At the r2SCAN level, trigonal AlO8S2Tl (P-3m1) shows a formation energy of -1.82 eV per atom.
At the r2SCAN level, tetragonal AsKSU (P4/nmm) shows a formation energy of -1.15 eV per atom.
According to r2SCAN+rVV10, hexagonal CmHBr2 (P6_3/mmc) has a formation energy of -1.66 eV per atom.
At the r2SCAN level, Cu5F14 (P-1) shows a formation energy of -1.69 eV per atom.
At the r2SCAN level, trigonal Fe3O9Rb2Si2 (P-3m1) shows a formation energy of -2.19 eV per atom.
According to PBE, hexagonal MoRe3Zr2 (P6_3/mmc) has a formation energy of -0.30 eV per atom.
According to PBE, Sc2Co17 (R-3m) has a formation energy of -0.09 eV per atom.
According to r2SCAN, cubic F6IrLiRb2 (Fm-3m) has a formation energy of -2.56 eV per atom.
According to r2SCANh, rhombohedral InKSe2 (R-3m) has a formation energy of -1.08 eV per atom.
According to r2SCAN, trigonal F2HgZr4 (P-3m1) has a formation energy of -1.46 eV per atom.
At the r2SCAN+U level, cubic CrCs2F6 (Fm-3m) shows a formation energy of -2.99 eV per atom.
At the r2SCAN level, Ca3Mn2N2F4 (Immm) shows a formation energy of -2.64 eV per atom.
At the r2SCAN level, orthorhombic NSi (Cmc2_1) shows a formation energy of -0.98 eV per atom.
According to r2SCAN, tetragonal CoPt2Rh2 (P4/mmm) has a formation energy of -0.07 eV per atom.
According to PBE, TlBaI3 (R3c) has a formation energy of -1.35 eV per atom.
At the r2SCAN level, CaLaMgTaO6 (Pc) shows a formation energy of -3.40 eV per atom.